Simulation summary

At the DD-RSH-CAM level, Ru_In in AlInP₂ (space group P-4m2) shows a distance from the Ru atom to its nearest neighbour, P (charge -2) of 2.38 Å and a displacement of the Ru atom from the lattice site (charge -2) of 0.01 Å.